DFT results

Mn4Ni3Al (space group Imm2, #44) by DFT (r2SCAN) → net moment 1.0 μB/atom
Fe2Ti2O7 (space group C2/c, #15) by r2SCAN+U → net moment 0.0 μB/atom
La4RhH8 (space group Pm-3m) by DFT (r2SCAN) → net moment 0.0 μB/atom
NiMnO3 (space group R3c, #161) by DFT (r2SCAN) → net moment 0.2 μB/atom; vs experimental value: NiMnO3 (ilmenite, R-3): saturation moment per atom = 0.14 μB (approximate, per formula unit)
RbK2ZrTeBrF4 (space group I4mm) by DFT (r2SCAN) → net moment 0.0 μB/atom
K2HgSn (space group P63/mmc, #194) by r2SCANh → net moment 0.0 μB/atom
W2Fe6C (space group Pmmm, #47) by DFT (r2SCAN) → net moment 1.6 μB/atom
InRhTiO5 (space group Cc) by DFT (r2SCAN) → net moment 0.0 μB/atom
Zr2SBr2 (space group R-3m, #166) by r2SCAN+D4 → net moment 0.0 μB/atom
RuIrSe4 (space group P2/m, #10) by r2SCAN+rVV10 → net moment 0.0 μB/atom
NiAs-type TiAs (space group P63/mmc) by r2SCAN+rVV10 → net moment 0.0 μB/atom
Cu2NbO4F (space group P21/c, #14) by DFT (r2SCAN) (remark: the magnetic order is undecided) → net moment 0.1 μB/atom